Calculated properties

Task: estimate the r2SCAN+U result for V2P5O16 (P2/c).
Answer: elastic constant (C11) 111 GPa, elastic constant (C12) 21.6 GPa, elastic constant (C13) -1.5 GPa, elastic constant (C22) 97.2 GPa, elastic constant (C23) 8.2 GPa and elastic constant (C33) 127 GPa

Q: What does DFT-r2SCAN give for Mg2HfZn6 (Immm) (remark: elastically unstable)?
A: The elastic constant (C44) is 51.5 GPa, the elastic constant (C55) is -18.1 GPa and the elastic constant (C66) is 54.6 GPa.

Q: What does DFT-r2SCAN give for Cu2AgZn8 (C2/m)?
A: The elastic constant (C46) is 3.5 GPa.

Q: What does DFT-r2SCAN give for ScAg8Al4 (I4/mmm)?
A: The elastic constant (C11) is 190 GPa, the elastic constant (C12) is 66.5 GPa, the elastic constant (C13) is 61.4 GPa, the elastic constant (C33) is 163 GPa, the elastic constant (C44) is 26.4 GPa and the elastic constant (C66) is 32.6 GPa.

Q: What does DFT-r2SCAN give for V-phase Mg2Cu6Al5?
A: The elastic constant (C11) is 202 GPa, the elastic constant (C12) is 67.9 GPa and the elastic constant (C44) is 68.8 GPa.

Task: estimate the DFT-r2SCAN result for LaNi4Al (Cmmm).
Answer: elastic constant (C44) 42.9 GPa, elastic constant (C55) 88.8 GPa and elastic constant (C66) 43.5 GPa

Task: estimate the r2SCAN+rVV10 result for Sr5Ca5Sb6 (Amm2).
Answer: elastic constant (C11) 58.1 GPa, elastic constant (C12) 13.8 GPa, elastic constant (C13) 13.6 GPa, elastic constant (C22) 90.3 GPa, elastic constant (C23) 26.9 GPa and elastic constant (C33) 92.5 GPa

Q: What does r2SCAN+U give for Fe2PtO6 (Pnnm)?
A: The elastic constant (C44) is 89.6 GPa, the elastic constant (C55) is 71.5 GPa and the elastic constant (C66) is 67.1 GPa.

Task: estimate the DFT-r2SCAN result for Y2PtAg (P21/m).
Answer: elastic constant (C46) -2.7 GPa

Task: estimate the DFT-r2SCAN result for YRuZn (Imma).
Answer: elastic constant (C44) 58.6 GPa, elastic constant (C55) 59.7 GPa and elastic constant (C66) 33.9 GPa

Q: What does DFT-r2SCAN give for Pt2HfSi (Cmcm)?
A: The elastic constant (C11) is 330 GPa, the elastic constant (C12) is 166 GPa, the elastic constant (C13) is 170 GPa, the elastic constant (C22) is 327 GPa, the elastic constant (C23) is 130 GPa and the elastic constant (C33) is 431 GPa.

Task: estimate the DFT-r2SCAN result for YZnF5 (C2/c).
Answer: elastic constant (C44) 36.3 GPa, elastic constant (C55) 61.7 GPa, elastic constant (C66) 20.9 GPa, elastic constant (C15) 62.1 GPa, elastic constant (C25) -17.5 GPa and elastic constant (C35) -17.0 GPa